formula & symmetry & case & functional & surface energy σ [J/m²] \\
\hline
monoclinic Ca$_{3}$Ga$_{2}$P$_{4}$ & C2/c, No. 15 & (10-1) surface plane, outermost layer Ga, subsurface CaP & r²SCAN & 0.59 \\
orthorhombic AlSb$_{3}$Sr$_{3}$ & Cmce, No. 64 & (001) surface plane, outermost layer Sr, subsurface 2 Sr & r2SCAN+rVV10 & 0.47 \\
D022 NbAl3 & I4/mmm & (101) surface, ending in half a plane of Al over Al and Nb & r²SCAN & 2.10 \\
trigonal Ca$_{10}$O$_{24}$P$_{6}$Te & P-3, No. 147 & (10-11) surface plane, outermost layer O (out of CaO$_{2}$), subsurface Ca (out of CaO), O (out of CaO), O, PO, CaO (out of CaO$_{2}$) and PO$_{2}$ & r²SCAN & 1.06 \\
tetragonal AsNb$_{3}$ & P4$_{2}$/n, No. 86 & (001) surface plane, outermost layer Nb (out of NbAs), subsurface As (out of NbAs) and 2 Nb & r²SCAN & 2.19 \\
1T-HfS$_{2}$ & - & (0001) surface plane, outermost layer S, subsurface Hf & r2SCAN+rVV10 & 0.15 \\
orthorhombic HgTe$_{2}$Zn & Pmc2$_{1}$, No. 26 & (010) surface plane, outermost layer HgTe, subsurface Zn & r2SCAN+rVV10 & 0.26 \\
orthorhombic Al$_{2}$BiLaO$_{6}$ & Imm2, No. 44 & (130) surface plane, outermost layer a half-occupied layer of LaO, subsurface O & r²SCAN & 1.31 \\
tetragonal Hf$_{2}$NbSi$_{2}$ & P4/mbm, No. 127 & (201) surface plane, outermost layer Si, subsurface Hf & r²SCAN & 2.26 \\
1T''-Te$_{2}$V & - & (10-1) surface plane, outermost layer Te, subsurface V & r2SCAN+rVV10 & 0.43 \\
T′-phase Nd2CuO4 & - & (103)-oriented surface, a half-occupied layer of O termination above O and Nd & r²SCAN & 1.04 \\
Y3InO & Ama2 & (010) surface, ending in In over 3 Y & r2SCAN+rVV10 & 1.16 \\